Relaxed structures from a DFT study of P substituting for Si at the coincidence interface of tetragonal WSi2(110) with N-terminated TiN(111)

They can include metastable forms and reference structures, such as a clean host or a free molecule. Learned potentials proposed many of the starting structures, and made any amorphous part.

A periodic cell (N36PSi51Ti27W26), relaxed in r2SCAN with the first 30 atoms held:
141
Lattice="9.0291 0 0 4.4596 7.8509 0 0.211 0.8546 23.8092" pbc="T T T"
Ti 1.488 0.871 19.346
Ti 7.527 0.857 19.289
Ti 6.018 3.502 19.304
Ti 9.008 3.496 19.255
Ti 4.458 6.132 19.273
Ti 7.488 6.1 19.286
Ti 10.525 6.139 19.298
Ti 4.536 0.872 19.383
Ti 3.003 3.52 19.427
N 1.38 2.684 20.333
N 7.472 7.735 20.333
N 4.603 2.68 20.39
N 3.004 5.223 20.354
N 8.992 5.24 20.44
N 4.514 7.879 20.362
N 10.48 7.886 20.368
N 7.53 2.649 20.507
N 6.009 5.255 20.503
W 7.517 4.397 21.996
Si 5.136 3.008 22.128
Si 9.947 2.996 22.067
Si 9.708 5.662 22.109
Si 7.502 7.181 22.072
Si 7.518 1.8 22.158
Si 5.261 5.669 22.156
W 2.986 4.462 22.406
W 5.163 8.274 22.364
W 9.798 8.267 22.392
Si 12.005 7.001 22.517
Si 2.984 1.752 22.559
Si 8.381 4.163 0.609
W 8.419 1.568 0.735
Si 6.185 2.884 0.671
Si 10.661 2.892 0.746
W 6.143 5.477 0.736
Si 8.404 6.773 0.742
Si 1.648 0.244 0.817
Si 6.174 0.266 0.751
W 3.929 1.571 0.808
Si 3.903 4.17 0.756
W 10.643 5.482 0.813
Si 3.89 6.805 0.791
Si 2.806 0.919 3.03
Si 7.318 0.924 2.996
Si 5.04 2.219 3.033
Si 9.534 2.217 3.008
W 2.771 3.52 3.036
W 7.285 3.527 3.014
Si 5.036 4.838 2.993
Si 9.532 4.832 3.019
Si 7.257 6.128 3.001
Si 11.759 6.129 3.024
W 4.999 7.45 3.038
W 9.513 7.455 3.035
Si 1.657 0.254 5.294
Si 6.172 0.251 5.283
W 3.917 1.572 5.299
W 8.427 1.564 5.292
Si 1.655 2.876 5.294
Si 6.174 2.88 5.285
Si 3.882 4.171 5.288
Si 8.399 4.172 5.291
W 6.141 5.489 5.285
W 10.658 5.481 5.302
Si 3.877 6.798 5.285
Si 8.406 6.805 5.272
Si 5.017 4.839 7.538
Si 7.29 6.156 7.498
W 9.515 7.446 7.539
Si 2.8 0.912 7.572
Si 7.301 0.906 7.561
Si 5.033 2.209 7.591
Si 9.551 2.232 7.565
W 2.765 3.519 7.585
W 7.294 3.515 7.577
Si 9.537 4.832 7.616
Si 11.767 6.13 7.583
W 5.003 7.488 7.564
W 6.102 5.557 9.637
W 3.929 1.507 9.832
W 8.449 1.503 9.792
Si 3.921 4.171 9.829
Si 3.84 6.796 9.817
Si 8.405 6.789 9.844
P 6.082 8.057 9.815
Si 10.634 8.085 9.809
Si 1.7 2.825 9.933
Si 6.171 2.843 9.855
Si 8.274 4.269 9.877
W 10.632 5.494 9.877
Si 5.325 4.946 11.78
W 9.367 3.52 11.979
W 3.041 3.614 12.113
Si 8.195 1.181 12.163
Si 4.339 0.88 12.258
Si 10.45 6.119 12.251
N 10.269 7.789 12.967
N 4.485 2.437 13.235
N 7.652 2.546 13.19
N 9.133 5.255 13.174
N 11.863 5.402 13.222
N 1.555 2.581 13.321
N 5.991 5.231 13.316
N 7.575 7.928 13.293
N 4.38 7.957 13.294
Ti 7.552 4.322 14.232
Ti 6.028 7.069 14.254
Ti 6.023 1.799 14.444
Ti 4.447 4.332 14.369
Ti 2.947 1.78 14.458
Ti 9.128 1.787 14.54
Ti 10.559 4.344 14.505
Ti 8.94 6.951 14.484
Ti 12.066 6.961 14.453
N 4.539 0.871 15.644
N 7.519 0.884 15.62
N 6.022 3.496 15.571
N 8.996 3.535 15.641
N 4.478 6.128 15.579
N 7.473 6.103 15.571
N 1.541 0.841 15.658
N 3.039 3.508 15.677
N 10.509 6.135 15.664
Ti 7.517 2.624 16.839
Ti 6.016 5.244 16.762
Ti 8.98 5.244 16.818
Ti 1.536 2.624 16.878
Ti 4.509 2.617 16.866
Ti 2.968 5.248 16.869
Ti 4.457 7.879 16.863
Ti 7.486 7.87 16.854
Ti 10.519 7.861 16.878
N 7.484 4.379 18.049
N 5.989 6.969 18.034
N 3.024 1.757 18.107
N 6.025 1.765 18.069
N 9.028 1.761 18.064
N 4.51 4.37 18.058
N 10.516 4.376 18.067
N 8.988 6.98 18.056
N 12.007 6.986 18.099

A periodic cell (N36PSi51Ti27W26), relaxed in r2SCAN with the first 30 atoms held:
141
Lattice="9.0291 0 0 4.4596 7.8509 0 0.211 0.8546 23.8092" pbc="T T T"
Ti 1.488 0.871 19.346
Ti 7.527 0.857 19.289
Ti 6.018 3.502 19.304
Ti 9.008 3.496 19.255
Ti 4.458 6.132 19.273
Ti 7.488 6.1 19.286
Ti 10.525 6.139 19.298
Ti 4.536 0.872 19.383
Ti 3.003 3.52 19.427
N 1.38 2.684 20.333
N 7.472 7.735 20.333
N 4.603 2.68 20.39
N 3.004 5.223 20.354
N 8.992 5.24 20.44
N 4.514 7.879 20.362
N 10.48 7.886 20.368
N 7.53 2.649 20.507
N 6.009 5.255 20.503
W 7.517 4.397 21.996
Si 5.136 3.008 22.128
Si 9.947 2.996 22.067
Si 9.708 5.662 22.109
Si 7.502 7.181 22.072
Si 7.518 1.8 22.158
Si 5.261 5.669 22.156
W 2.986 4.462 22.406
W 5.163 8.274 22.364
W 9.798 8.267 22.392
Si 12.005 7.001 22.517
Si 2.984 1.752 22.559
Si 8.384 4.161 0.61
W 8.422 1.566 0.737
Si 1.634 2.89 0.748
Si 6.188 2.882 0.675
W 6.146 5.475 0.737
Si 8.406 6.771 0.743
Si 1.651 0.242 0.82
Si 6.177 0.264 0.752
W 3.931 1.569 0.809
Si 3.905 4.168 0.758
W 10.646 5.479 0.814
Si 3.893 6.802 0.791
Si 2.812 0.915 3.033
Si 7.324 0.919 3
Si 5.044 2.215 3.037
Si 9.54 2.213 3.01
W 2.777 3.516 3.038
W 7.29 3.522 3.016
Si 5.041 4.834 2.997
Si 9.538 4.828 3.023
Si 7.263 6.123 3.003
Si 11.766 6.126 3.025
W 5.005 7.446 3.04
W 9.518 7.452 3.037
Si 1.667 0.248 5.294
Si 6.181 0.244 5.286
W 3.924 1.566 5.309
W 8.431 1.564 5.294
Si 1.661 2.87 5.3
Si 6.183 2.874 5.289
Si 3.889 4.167 5.291
Si 8.406 4.164 5.297
W 6.154 5.477 5.286
W 10.666 5.476 5.299
Si 3.887 6.794 5.297
Si 8.414 6.799 5.276
Si 5.03 4.826 7.54
Si 7.289 6.161 7.5
W 9.525 7.434 7.545
W 4.997 7.458 7.538
Si 2.804 0.9 7.594
Si 7.311 0.902 7.563
Si 5.047 2.204 7.596
Si 9.565 2.207 7.576
W 2.771 3.514 7.59
W 7.327 3.512 7.611
Si 9.557 4.829 7.589
Si 11.779 6.124 7.587
W 6.143 5.489 9.64
W 3.954 1.516 9.836
W 8.443 1.513 9.797
Si 3.912 4.179 9.825
Si 3.9 6.814 9.816
Si 8.379 6.824 9.836
Si 10.653 8.064 9.812
Si 1.727 2.735 9.933
Si 6.163 2.817 9.879
P 8.279 4.302 9.913
W 10.62 5.492 9.877
Si 6.117 8.038 9.856
Si 5.321 4.933 11.781
W 9.377 3.543 11.922
W 3.018 3.617 12.106
Si 8.206 1.191 12.159
Si 10.444 6.126 12.248
Si 4.341 0.89 12.261
N 10.266 7.795 12.972
N 4.475 2.446 13.238
N 7.657 2.554 13.183
N 9.127 5.257 13.162
N 11.857 5.408 13.214
N 1.536 2.587 13.321
N 5.983 5.233 13.315
N 7.57 7.936 13.289
N 4.378 7.964 13.296
Ti 7.543 4.322 14.24
Ti 6.023 7.071 14.251
Ti 6.016 1.804 14.441
Ti 4.443 4.333 14.379
Ti 12.062 6.964 14.447
Ti 2.934 1.786 14.454
Ti 10.549 4.347 14.49
Ti 8.934 6.958 14.481
Ti 9.113 1.786 14.553
N 4.533 0.875 15.644
N 7.513 0.887 15.618
N 6.017 3.499 15.571
N 8.992 3.54 15.64
N 4.474 6.132 15.578
N 7.468 6.107 15.569
N 1.536 0.847 15.656
N 3.028 3.512 15.674
N 10.505 6.136 15.66
Ti 7.511 2.63 16.837
Ti 6.014 5.248 16.759
Ti 8.978 5.247 16.816
Ti 1.533 2.63 16.876
Ti 4.506 2.622 16.863
Ti 2.964 5.253 16.87
Ti 4.455 7.879 16.862
Ti 7.479 7.874 16.85
Ti 10.518 7.867 16.874
N 7.483 4.381 18.049
N 5.987 6.971 18.035
N 3.022 1.758 18.106
N 6.023 1.767 18.069
N 9.025 1.762 18.063
N 4.507 4.371 18.057
N 10.513 4.379 18.067
N 8.986 6.983 18.055
N 12.004 6.988 18.099

A periodic cell (N36PSi51Ti27W26), relaxed in r2SCAN with the first 30 atoms held:
141
Lattice="9.0291 0 0 4.4596 7.8509 0 0.211 0.8546 23.8092" pbc="T T T"
Ti 1.488 0.871 19.346
Ti 7.527 0.857 19.289
Ti 6.018 3.502 19.304
Ti 9.008 3.496 19.255
Ti 4.458 6.132 19.273
Ti 7.488 6.1 19.286
Ti 10.525 6.139 19.298
Ti 4.536 0.872 19.383
Ti 3.003 3.52 19.427
N 1.38 2.684 20.333
N 7.472 7.735 20.333
N 4.603 2.68 20.39
N 3.004 5.223 20.354
N 8.992 5.24 20.44
N 4.514 7.879 20.362
N 10.48 7.886 20.368
N 7.53 2.649 20.507
N 6.009 5.255 20.503
W 7.517 4.397 21.996
Si 5.136 3.008 22.128
Si 9.947 2.996 22.067
Si 9.708 5.662 22.109
Si 7.502 7.181 22.072
Si 7.518 1.8 22.158
Si 5.261 5.669 22.156
W 2.986 4.462 22.406
W 5.163 8.274 22.364
W 9.798 8.267 22.392
Si 12.005 7.001 22.517
Si 2.984 1.752 22.559
Si 8.38 4.16 0.609
W 8.418 1.565 0.736
Si 6.185 2.882 0.672
Si 10.66 2.89 0.746
W 6.142 5.474 0.735
Si 8.403 6.77 0.742
Si 1.647 0.242 0.818
Si 6.174 0.264 0.752
W 3.928 1.569 0.808
Si 3.902 4.167 0.757
W 10.642 5.479 0.813
Si 3.89 6.802 0.791
Si 2.804 0.914 3.03
Si 7.317 0.919 2.998
Si 5.038 2.214 3.035
Si 9.533 2.212 3.007
W 2.769 3.516 3.035
W 7.284 3.522 3.013
Si 5.034 4.833 2.994
Si 9.531 4.828 3.02
Si 7.257 6.124 3
Si 11.758 6.125 3.025
W 4.997 7.445 3.038
W 9.512 7.451 3.035
Si 1.657 0.249 5.294
Si 6.169 0.244 5.282
W 3.911 1.563 5.298
W 8.422 1.566 5.293
Si 1.65 2.868 5.298
Si 6.174 2.874 5.285
Si 3.877 4.164 5.287
Si 8.4 4.168 5.284
W 6.146 5.477 5.282
W 10.655 5.474 5.301
Si 3.877 6.794 5.293
Si 8.402 6.798 5.276
Si 5.002 4.833 7.519
Si 7.28 6.154 7.504
W 9.51 7.437 7.539
W 4.985 7.465 7.537
Si 2.792 0.903 7.599
Si 7.296 0.888 7.551
Si 5.029 2.197 7.57
Si 9.548 2.213 7.581
W 2.758 3.509 7.585
W 7.278 3.492 7.603
Si 9.536 4.823 7.618
Si 11.765 6.123 7.588
W 6.107 5.493 9.625
W 3.971 1.53 9.834
W 8.405 1.533 9.797
P 6.193 2.872 9.835
Si 3.885 4.206 9.813
Si 3.897 6.823 9.814
Si 8.363 6.814 9.824
Si 10.641 8.046 9.823
Si 6.117 8.056 9.848
Si 8.32 4.303 9.874
W 10.634 5.497 9.883
Si 1.704 2.758 9.955
Si 5.306 4.973 11.787
W 9.362 3.527 11.985
W 3.053 3.615 12.108
Si 8.194 1.175 12.164
Si 4.36 0.887 12.26
Si 10.457 6.119 12.256
N 10.28 7.79 12.979
N 4.494 2.443 13.234
N 7.655 2.547 13.19
N 9.135 5.258 13.177
N 11.861 5.404 13.229
N 1.559 2.587 13.313
N 5.992 5.243 13.315
N 7.585 7.934 13.286
N 4.385 7.959 13.295
Ti 7.552 4.326 14.233
Ti 6.034 7.075 14.257
Ti 6.03 1.803 14.445
Ti 4.45 4.337 14.367
Ti 2.953 1.784 14.452
Ti 9.132 1.793 14.537
Ti 10.561 4.349 14.51
Ti 8.943 6.954 14.484
Ti 12.069 6.966 14.455
N 4.542 0.875 15.644
N 7.523 0.887 15.621
N 6.024 3.501 15.572
N 8.998 3.538 15.641
N 4.48 6.131 15.581
N 7.474 6.107 15.571
N 1.545 0.845 15.657
N 3.042 3.511 15.676
N 10.511 6.137 15.666
Ti 7.52 2.627 16.839
Ti 6.018 5.248 16.762
Ti 8.98 5.247 16.819
Ti 1.538 2.626 16.876
Ti 4.509 2.62 16.865
Ti 2.97 5.249 16.869
Ti 4.458 7.882 16.863
Ti 7.489 7.873 16.853
Ti 10.52 7.864 16.878
N 7.484 4.38 18.049
N 5.99 6.971 18.034
N 3.025 1.758 18.106
N 6.026 1.766 18.069
N 9.029 1.762 18.063
N 4.511 4.371 18.058
N 10.517 4.377 18.067
N 8.989 6.982 18.056
N 12.008 6.987 18.099

A periodic cell (N36PSi51Ti27W26), relaxed in r2SCAN with the first 30 atoms held:
141
Lattice="9.0291 0 0 4.4596 7.8509 0 0.211 0.8546 23.8092" pbc="T T T"
Ti 1.488 0.871 19.346
Ti 7.527 0.857 19.289
Ti 6.018 3.502 19.304
Ti 9.008 3.496 19.255
Ti 4.458 6.132 19.273
Ti 7.488 6.1 19.286
Ti 10.525 6.139 19.298
Ti 4.536 0.872 19.383
Ti 3.003 3.52 19.427
N 1.38 2.684 20.333
N 7.472 7.735 20.333
N 4.603 2.68 20.39
N 3.004 5.223 20.354
N 8.992 5.24 20.44
N 4.514 7.879 20.362
N 10.48 7.886 20.368
N 7.53 2.649 20.507
N 6.009 5.255 20.503
W 7.517 4.397 21.996
Si 5.136 3.008 22.128
Si 9.947 2.996 22.067
Si 9.708 5.662 22.109
Si 7.502 7.181 22.072
Si 7.518 1.8 22.158
Si 5.261 5.669 22.156
W 2.986 4.462 22.406
W 5.163 8.274 22.364
W 9.798 8.267 22.392
Si 12.005 7.001 22.517
Si 2.984 1.752 22.559
Si 8.38 4.161 0.608
W 8.417 1.567 0.735
Si 6.183 2.883 0.671
Si 10.659 2.891 0.745
W 6.142 5.476 0.735
Si 8.402 6.771 0.74
Si 1.647 0.243 0.817
Si 6.173 0.265 0.751
W 3.927 1.57 0.807
Si 3.901 4.168 0.756
W 10.642 5.48 0.812
Si 3.889 6.803 0.79
Si 2.804 0.916 3.029
Si 7.316 0.921 2.996
Si 5.036 2.216 3.031
Si 9.531 2.214 3.006
W 2.768 3.517 3.037
W 7.282 3.523 3.01
Si 5.032 4.835 2.993
Si 9.53 4.829 3.018
Si 7.255 6.125 3
Si 11.757 6.126 3.022
W 4.996 7.447 3.035
W 9.51 7.453 3.035
Si 1.654 0.249 5.287
Si 6.17 0.247 5.272
W 3.914 1.563 5.304
W 8.421 1.564 5.29
Si 1.65 2.872 5.294
Si 6.168 2.876 5.282
Si 3.877 4.167 5.289
Si 8.395 4.168 5.287
W 6.138 5.481 5.276
W 10.653 5.48 5.3
Si 3.875 6.794 5.292
Si 8.404 6.801 5.276
Si 5.012 4.831 7.539
Si 7.27 6.153 7.482
W 4.98 7.464 7.526
Si 2.779 0.906 7.579
Si 7.292 0.901 7.557
Si 5.026 2.2 7.591
Si 9.55 2.213 7.574
W 2.759 3.513 7.597
W 7.289 3.507 7.562
Si 9.537 4.815 7.597
Si 11.761 6.126 7.585
W 9.492 7.426 7.572
W 6.131 5.524 9.633
W 3.949 1.47 9.833
W 8.428 1.527 9.791
Si 6.165 2.851 9.849
Si 3.918 4.189 9.832
Si 3.896 6.814 9.803
P 8.392 6.799 9.794
Si 10.676 8.094 9.829
Si 1.714 2.767 9.942
Si 8.292 4.21 9.855
W 10.606 5.52 9.876
Si 6.08 8.067 9.861
Si 5.347 4.936 11.777
W 9.372 3.544 11.974
W 3.042 3.624 12.109
Si 8.214 1.192 12.158
Si 4.351 0.89 12.272
Si 10.466 6.122 12.262
N 10.272 7.791 12.975
N 4.487 2.446 13.236
N 7.66 2.553 13.191
N 9.139 5.261 13.176
N 11.872 5.409 13.222
N 1.555 2.586 13.319
N 5.995 5.236 13.318
N 7.579 7.934 13.293
N 4.386 7.966 13.296
Ti 7.553 4.325 14.241
Ti 6.032 7.073 14.253
Ti 6.032 1.805 14.447
Ti 4.451 4.338 14.373
Ti 2.949 1.784 14.46
Ti 9.132 1.792 14.544
Ti 10.563 4.349 14.507
Ti 8.943 6.954 14.485
Ti 12.071 6.97 14.456
N 4.541 0.875 15.645
N 7.522 0.888 15.621
N 6.024 3.5 15.573
N 8.999 3.54 15.643
N 4.481 6.133 15.58
N 7.475 6.107 15.574
N 1.544 0.845 15.659
N 3.041 3.512 15.676
N 10.512 6.138 15.666
Ti 7.518 2.627 16.84
Ti 6.019 5.248 16.762
Ti 8.983 5.246 16.82
Ti 1.539 2.629 16.877
Ti 4.511 2.621 16.865
Ti 2.97 5.251 16.87
Ti 4.459 7.882 16.863
Ti 7.487 7.873 16.854
Ti 10.52 7.865 16.877
N 7.485 4.38 18.049
N 5.99 6.97 18.035
N 3.026 1.758 18.107
N 6.027 1.767 18.07
N 9.029 1.762 18.064
N 4.511 4.372 18.059
N 10.517 4.378 18.068
N 8.989 6.982 18.057
N 12.007 6.988 18.099

A periodic cell (N36PSi51Ti27W26), relaxed in r2SCAN with the first 30 atoms held:
141
Lattice="9.0291 0 0 4.4596 7.8509 0 0.211 0.8546 23.8092" pbc="T T T"
Ti 1.488 0.871 19.346
Ti 7.527 0.857 19.289
Ti 6.018 3.502 19.304
Ti 9.008 3.496 19.255
Ti 4.458 6.132 19.273
Ti 7.488 6.1 19.286
Ti 10.525 6.139 19.298
Ti 4.536 0.872 19.383
Ti 3.003 3.52 19.427
N 1.38 2.684 20.333
N 7.472 7.735 20.333
N 4.603 2.68 20.39
N 3.004 5.223 20.354
N 8.992 5.24 20.44
N 4.514 7.879 20.362
N 10.48 7.886 20.368
N 7.53 2.649 20.507
N 6.009 5.255 20.503
W 7.517 4.397 21.996
Si 5.136 3.008 22.128
Si 9.947 2.996 22.067
Si 9.708 5.662 22.109
Si 7.502 7.181 22.072
Si 7.518 1.8 22.158
Si 5.261 5.669 22.156
W 2.986 4.462 22.406
W 5.163 8.274 22.364
W 9.798 8.267 22.392
Si 12.005 7.001 22.517
Si 2.984 1.752 22.559
Si 8.378 4.162 0.608
W 8.416 1.568 0.736
Si 6.183 2.884 0.673
Si 10.658 2.893 0.745
W 6.141 5.477 0.735
Si 8.401 6.773 0.742
Si 1.645 0.245 0.818
Si 6.172 0.266 0.752
W 3.927 1.571 0.808
Si 3.9 4.17 0.757
W 10.64 5.482 0.813
Si 3.888 6.805 0.79
Si 2.802 0.92 3.03
Si 7.315 0.924 2.997
Si 5.035 2.219 3.034
Si 9.53 2.218 3.007
W 2.767 3.52 3.035
W 7.281 3.526 3.014
Si 5.032 4.839 2.994
Si 9.527 4.832 3.019
Si 7.255 6.128 3
Si 11.755 6.13 3.026
W 4.995 7.45 3.037
W 9.508 7.457 3.035
Si 1.657 0.256 5.282
Si 6.165 0.251 5.28
W 3.909 1.572 5.305
W 8.423 1.566 5.293
Si 1.645 2.877 5.298
Si 6.17 2.88 5.284
Si 3.873 4.172 5.285
Si 8.395 4.172 5.295
W 6.139 5.489 5.282
W 10.649 5.481 5.294
Si 3.874 6.802 5.294
Si 8.4 6.803 5.276
Si 7.28 0.913 7.55
Si 5.005 4.822 7.516
Si 7.273 6.163 7.506
W 9.506 7.443 7.539
Si 2.786 0.909 7.594
Si 5.028 2.21 7.593
Si 9.544 2.219 7.582
W 2.75 3.522 7.586
W 7.289 3.515 7.584
Si 9.532 4.833 7.626
Si 11.754 6.133 7.561
W 4.96 7.465 7.554
W 6.076 5.533 9.624
W 3.947 1.525 9.838
W 8.432 1.467 9.793
Si 3.919 4.134 9.818
P 3.914 6.825 9.76
Si 8.371 6.802 9.821
Si 10.613 8.091 9.831
Si 1.696 2.77 9.946
Si 6.186 2.856 9.865
Si 8.29 4.295 9.882
W 10.65 5.521 9.878
Si 6.149 8.071 9.866
Si 5.364 4.881 11.779
W 9.37 3.533 11.97
W 3.04 3.62 12.114
Si 8.2 1.185 12.165
Si 4.348 0.887 12.264
Si 10.459 6.126 12.252
N 10.274 7.794 12.981
N 4.487 2.438 13.241
N 7.655 2.55 13.19
N 9.14 5.259 13.171
N 11.873 5.404 13.217
N 1.56 2.582 13.317
N 6.002 5.223 13.314
N 7.58 7.93 13.29
N 4.386 7.962 13.296
Ti 7.557 4.322 14.237
Ti 6.031 7.069 14.248
Ti 6.029 1.798 14.449
Ti 4.451 4.334 14.369
Ti 2.952 1.779 14.46
Ti 9.137 1.793 14.538
Ti 10.563 4.347 14.504
Ti 8.944 6.953 14.485
Ti 12.07 6.962 14.45
N 4.541 0.872 15.646
N 7.524 0.884 15.621
N 6.025 3.497 15.574
N 9 3.536 15.642
N 4.483 6.129 15.578
N 7.476 6.104 15.571
N 1.544 0.841 15.657
N 3.042 3.51 15.677
N 10.513 6.136 15.664
Ti 7.521 2.625 16.839
Ti 6.019 5.245 16.761
Ti 8.985 5.244 16.818
Ti 1.539 2.625 16.878
Ti 4.511 2.618 16.866
Ti 2.972 5.249 16.869
Ti 4.459 7.88 16.862
Ti 7.489 7.87 16.854
Ti 10.52 7.862 16.878
N 7.486 4.379 18.049
N 5.99 6.969 18.034
N 3.026 1.757 18.107
N 6.028 1.765 18.069
N 9.03 1.761 18.064
N 4.511 4.371 18.058
N 10.518 4.376 18.067
N 8.989 6.981 18.057
N 12.008 6.986 18.099

A periodic cell (N36PSi51Ti27W26), relaxed in r2SCAN with the first 30 atoms held:
141
Lattice="9.0291 0 0 4.4596 7.8509 0 0.211 0.8546 23.8092" pbc="T T T"
Ti 1.488 0.871 19.346
Ti 7.527 0.857 19.289
Ti 6.018 3.502 19.304
Ti 9.008 3.496 19.255
Ti 4.458 6.132 19.273
Ti 7.488 6.1 19.286
Ti 10.525 6.139 19.298
Ti 4.536 0.872 19.383
Ti 3.003 3.52 19.427
N 1.38 2.684 20.333
N 7.472 7.735 20.333
N 4.603 2.68 20.39
N 3.004 5.223 20.354
N 8.992 5.24 20.44
N 4.514 7.879 20.362
N 10.48 7.886 20.368
N 7.53 2.649 20.507
N 6.009 5.255 20.503
W 7.517 4.397 21.996
Si 5.136 3.008 22.128
Si 9.947 2.996 22.067
Si 9.708 5.662 22.109
Si 7.502 7.181 22.072
Si 7.518 1.8 22.158
Si 5.261 5.669 22.156
W 2.986 4.462 22.406
W 5.163 8.274 22.364
W 9.798 8.267 22.392
Si 12.005 7.001 22.517
Si 2.984 1.752 22.559
Si 8.38 4.162 0.607
Si 6.174 0.266 0.75
W 8.418 1.567 0.735
Si 6.184 2.884 0.672
Si 10.66 2.892 0.745
W 6.142 5.476 0.735
Si 8.403 6.772 0.741
Si 1.647 0.244 0.817
W 3.928 1.571 0.807
Si 3.902 4.169 0.756
W 10.643 5.481 0.812
Si 3.889 6.804 0.79
Si 2.804 0.918 3.028
Si 7.318 0.922 2.997
Si 5.038 2.217 3.032
Si 9.534 2.216 3.005
W 2.771 3.519 3.036
W 7.284 3.526 3.01
Si 5.035 4.837 2.993
Si 9.531 4.83 3.018
Si 7.256 6.126 2.998
Si 11.758 6.128 3.023
W 4.998 7.448 3.035
W 9.512 7.455 3.034
Si 6.168 0.247 5.283
Si 1.657 0.255 5.293
W 3.914 1.565 5.303
W 8.427 1.568 5.282
Si 1.651 2.874 5.298
Si 6.174 2.878 5.278
Si 3.879 4.17 5.285
Si 8.4 4.169 5.293
W 6.144 5.484 5.283
W 10.653 5.481 5.299
Si 3.879 6.798 5.288
Si 8.399 6.8 5.259
Si 7.304 0.909 7.526
Si 5.012 4.833 7.53
Si 7.283 6.161 7.507
W 4.984 7.472 7.528
Si 2.796 0.905 7.591
Si 5.034 2.224 7.577
Si 9.549 2.217 7.585
W 2.755 3.515 7.596
W 7.297 3.509 7.566
Si 9.539 4.83 7.615
Si 11.779 6.122 7.572
W 9.532 7.45 7.564
W 6.105 5.512 9.63
P 10.61 8.063 9.732
W 3.986 1.496 9.828
W 8.4 1.502 9.796
Si 3.9 4.176 9.82
Si 3.911 6.808 9.837
Si 6.102 8.056 9.84
Si 6.174 2.892 9.884
Si 8.293 4.264 9.862
W 10.624 5.551 9.877
Si 8.327 6.785 9.856
Si 1.7 2.741 9.952
Si 5.327 4.93 11.778
W 9.367 3.531 11.973
W 3.037 3.621 12.112
Si 8.19 1.178 12.162
Si 4.353 0.882 12.272
Si 10.451 6.121 12.261
N 10.272 7.79 12.974
N 4.483 2.442 13.24
N 7.658 2.551 13.195
N 9.133 5.253 13.176
N 11.864 5.402 13.226
N 1.552 2.582 13.315
N 5.992 5.235 13.314
N 7.577 7.931 13.293
N 4.382 7.963 13.299
Ti 7.548 4.325 14.235
Ti 6.028 7.07 14.253
Ti 6.029 1.803 14.448
Ti 4.448 4.335 14.371
Ti 2.947 1.781 14.459
Ti 9.131 1.79 14.54
Ti 10.559 4.345 14.51
Ti 8.942 6.955 14.491
Ti 12.068 6.964 14.455
N 4.539 0.874 15.646
N 7.52 0.886 15.622
N 6.022 3.5 15.573
N 8.996 3.537 15.643
N 4.479 6.13 15.58
N 7.472 6.105 15.573
N 1.541 0.843 15.66
N 3.039 3.51 15.677
N 10.509 6.137 15.666
Ti 7.518 2.626 16.839
Ti 6.017 5.246 16.762
Ti 8.981 5.246 16.819
Ti 1.538 2.626 16.879
Ti 4.508 2.619 16.866
Ti 2.968 5.25 16.87
Ti 4.457 7.881 16.863
Ti 7.486 7.872 16.855
Ti 10.518 7.863 16.88
N 7.484 4.38 18.049
N 5.989 6.97 18.035
N 3.024 1.757 18.108
N 6.026 1.766 18.07
N 9.029 1.762 18.064
N 4.51 4.371 18.059
N 10.516 4.377 18.068
N 8.988 6.981 18.057
N 12.007 6.987 18.099
